Calculated properties

## zincblende Ge0.5Si0.5, selenium substituting for germanium, ordered model, charge +1, 1 unpaired electron
r²SCAN results
on-site spring constant k_min of selenium in the most compliant direction: 5.3 eV/Å²
intermediate principal on-site spring constant k_mid of selenium: 5.3 eV/Å²
on-site spring constant k_max of selenium in the direction of greatest stiffness: 6.8 eV/Å²